Simulation summary

crystal, symmetry, system, method, remark, result
cubic PbTiO3, Pm-3m, -, PBE, doubtful, m_e* 0.76 m₀
TaNbCo6, Fm-3m, -, r²SCAN, "doubtful: the average over energy may be far from the value at the Fermi level itself, and can even change the other way", electronic DOS in a window of about ±0.2 eV centered on the Fermi energy 0.733 states/eV per atom
ZrHfCl8, "P2, #3", -, PET-OMat-S+D3(BJ) (machine-learned potential), -, mean atomic volume 27.5 A^3/atom
Al5PAs4, "R3m, #160", -, PBEsol, -, a-axis lattice constant 3.987 angstrom; c lattice constant 48.83 angstrom; density 3.450 g/cm^3; avg. NN distance r_NN 2.430 angstrom; minimum first-shell coordination distance d_min of As 2.449 angstrom; longest As–neighbour distance in the first coordination sphere 2.459 angstrom
NiAs-type NbS, P63/mmc, -, CHGNet 0.3.0 (machine-learned potential), without LO-TO splitting, highest phonon wavenumber at q = 0 (without LO–TO splitting) 261 1/cm
In2Sc2BN5, "Cm, #8", -, PBEsol, -, mean atomic volume 12.0 A^3/atom
Ge5Sn3, "P3m1, #156", -2% isotropic strain within the (11-20) plane, GFN1-xTB (tight binding), -, E_strained − E_unstrained 6.614 meV atom⁻¹; mean biaxial stress (tension positive) -1.873 GPa
PdCo2, "Immm, #71", -1.5% isotropic strain within the (001) plane, PBEsol, -, longest Pd–neighbour distance in the first coordination sphere 2.585 angstrom; ε_⊥ (normal to the (001) plane) 1.592 %